formula & space group & case & method & remark & result & lab value \\
\hline
As₂Pd₂Sr & P2/m, No. 10 & Pt_Pd, 1 out of 12 & r²SCAN & - & density of states within about 0.4 eV of the Fermi level 0.354 states/eV per atom & - \\
(112̄0) PbSe₂Ta surface & P6̄m2, No. 187 & 7.0 Å thin film & PBE & - & work function 4.29 eV & - \\
AgSe & F-43m & (110) surface, 14.8 Å film & PBE & - & work function 5.77 eV & - \\
(100) O₄TiW surface & I4̄m2, No. 119 & 7.8 Å thin film & r²SCAN & doubtful: it includes the strain energy of another functional's geometry & surface energy 1.01 J/m2 & - \\
GeNiPd & P6̄2m, No. 189 & - & PBEsol & - & formation energy -0.37 eV/atom & - \\
Bi₂PbTe₄ & R3m, No. 160 & - & PET-MAD-S 1.6 (machine-learned potential) & doubtful: it includes the strain energy of another functional's geometry & formation energy -0.32 eV/atom & Bi2PbTe4 (R-3m): formation enthalpy -150 kJ/mol \\
ordered In₀.₆₂₅Ga₀.₃₇₅Te₀.₂₅Se₀.₂₅S₀.₅ & P3m1, No. 156 & - & PBE0 & doubtful: it includes the strain energy of another functional's geometry & energy of mixing from In4TeSeS2 and Ga4TeSeS2 in the P3m1 structure 17.06 meV/atom & - \\
C₂Ge₃S₂ & P3, No. 143 & neutral V_S (3-fold site), supercell size: 28 atoms, reference: pure elements & PBEsol & doubtful: the cells may differ in a second way, such as a distortion that only some of them made, so their differences needn't come from the stated change & formation energy 0.19 eV & - \\
O₂Si & C2, No. 5 & - & RPBE & - & calculated widest gap near the Fermi level 5.976 eV; calculated gap between filled and empty levels 5.976 eV & O2Si (α-quartz, P3121): band gap 8.9 eV \\
CGeSi₂ & P3m1, No. 156 & - & PBE & - & density of states within about 0.2 eV of the Fermi level 0.238 states/eV per atom; mean Fermi velocity 5.359 10⁵ m/s & - \\
BiNbC2 & R3m & sheet, 1 layer & PBE & doubtful & electron affinity 4.88 eV & - \\
(0001) Te surface & P3₁21, No. 152 & 6.0 Å thin film & PW91+SOC & - & electron affinity 5.56 eV & Te (P3121): electron affinity 4.44 eV (298 K) \\
Sn2GeSi9 & P31m & - & r²SCAN & - & lattice constant a 6.883 Å; lattice constant c 6.582 Å & - \\
(112̄0) Al₂CO surface & P6̄m2, No. 187 & 5.1 Å thin film & LDA & - & ionization potential 5.07 eV & - \\
CHf₂N₂Zr & Imm2, No. 44 & with -1% equibiaxial strain parallel to (001) in the ordered crystal's frame & vdW-DF-cx & - & density of states within about 0.4 eV of the Fermi level 0.238 states/eV per atom & - \\
(112̄0) ordered In₀.₅Al₀.₅P surface & R3m, No. 160 & 6.0 Å thin film & r²SCAN & - & electron affinity 4.74 eV & - \\
Sn3Si5 & Pm & - & PBE & - & calculated gap between filled and empty levels 0.000 eV & - \\
(001) Ag₂BaS₄Sn surface & I222, No. 23 & 12.5 Å thin film & PBE & - & calculated smallest direct gap 0.907 eV & - \\
CsAsF6 & R-3 & (11-20) surface, 7.4 Å film & PBEsol & - & ionization potential 9.18 eV & - \\
GeNa₂S₃ & Cmc2₁, No. 36 & - & MACE-MPA-0 (machine-learned potential) & - & elastic Debye temperature 250.4 K & - \\
Al₆Co₅Ru & P4/mmm, No. 123 & - & LAK & - & density of states within about 0.4 eV of the Fermi level 0.267 states/eV per atom & - \\
ordered PbTe₀.₂₅S₀.₇₅ & Pm3̄m, No. 221 & - & PBE & - & volume 29.7 Å³/atom & - \\
MoPt₄Si₆Zr & Pm, No. 6 & neutral V_Pt (site 1 of 4), supercell size: 24 atoms, reference: pure elements & LDA & doubtful: it includes the strain energy of another functional's geometry & formation energy 3.15 eV & - \\
(010) TaW surface & Cmmm, No. 65 & 11.5 Å thin film & PBE & - & density of states within about 0.2 eV of the Fermi level 0.809 states/eV per atom & - \\